1. LaBiGeN2O2 (P3m1): r²SCAN hole effective mass (harmonic mean over directions) 1.030 mₑ
2. B5AlN4P2 (R3): r²SCAN0 photon energy at which the absorption coefficient reaches 10 μm⁻¹ 5.070 eV, reflectivity at 589 nm 17.79 %, real refractive index (589 nm) 2.459, Im(ñ) at 589 nm 0.000, real refractive index (193 nm) 3.079, Im(ñ) at 193 nm 0.961
3. Al3B5Sb5As3 (P3m1, no. 156): DFT-LDA mean atomic volume 19 Å^3/atom
4. Ca2HgO2I2 (C2/m, no. 12): r²SCANh calculated band gap Eg 3.3 eV
5. ordered Sn0.25Ge0.75S0.25Se0.75 (Cm, no. 8): PET-OMat-S (machine-learned potential) mean atomic volume 24 Å^3/atom
6. HfZr3P4 (P-3m1), P-3m1 order with 20% unlike pairs: PET-OMAD-S (machine-learned potential) G_VRH 73.50 GPa, polycrystalline Young's modulus (Hill) 187.4 GPa, ω_max(Γ) of the simulation cell 388.1 cm⁻¹, energy relative to the P3m1 ordering -0.136 meV/atom, Poisson's ratio (Hill) 0.275, speed of sound (longitudinal, polycrystalline) 5.966 km s⁻¹
7. Hf4MgC2As (P-6m2, no. 187), uniaxial [0001] strain of +0.8%: r²SCAN mean ε_trans -0.153 %
8. ordered Cd0.5Hg0.25Zn0.25S (R3m, no. 160): MACE-MPA-0 (machine-learned potential) G_VRH 16.77 GPa, polycrystalline Young's modulus (Hill) 45.47 GPa, c11 80.08 GPa, c12 39.78 GPa, c13 34.96 GPa, c33 94.78 GPa
9. CrCd3 (Pm-3m): GGA-PBEsol (remark: not the ground state) wavenumber of the lowest-lying optical phonon at the Brillouin zone centre (negative if imaginary) 92.52 cm⁻¹
10. Mo3S2Te4 (P3m1, no. 156), P = 4.5 GPa: vdW-DF-cx mean atomic volume 22 Å^3/atom
11. CuTi (Pm-3m, no. 221), in the unit cell of CuHf: PET-OMat-S (machine-learned potential) G_VRH 27.89 GPa, polycrystalline Young's modulus (Hill) 73.72 GPa, c11 87.39 GPa, c12 59.66 GPa, c44 44.37 GPa, Poisson's ratio (Hill) 0.322 [experiment: unstrained CuTi (amorphous): Young's modulus 96.7 GPa (293 K), Poisson's ratio 0.36 (293 K)]
12. CsAlSe2O8 (P-3m1, no. 164), P = 8 GPa: CHGNet 0.3.0 (machine-learned potential) mean atomic volume 15 Å^3/atom
13. NbMnFe (Imma, no. 74), uniaxially strained by +2% along [100], zero transverse strain: GGA-PBEsol DOS within ~0.2 eV of EF 1.336 states/eV per atom, energy difference ΔE with respect to the unstrained lattice 6.287 meV/atom, axial stress under uniaxial loading (tensile positive) 8.081 GPa
14. In5AlP6 (Pm, no. 6): HSE unit-cell parameter a 7.135 Å, lattice parameter b 4.119 Å, cell length c 10.09 Å, ρ_calc 4.406 g/cc, mean NN distance 2.488 Å, β (conventional cell) 90.03 deg
15. VCrB2 (Amm2, no. 38): DFT-LDA DOS within ~0.2 eV of EF 0.562 states/eV per atom, average band velocity magnitude at EF 3.458 10⁵ m/s
16. Co2WSi2 (I4/mmm): RPA@PBEsol (remark: doubtful: it includes the strain energy of another functional's geometry) enthalpy of formation 0.0 eV/atom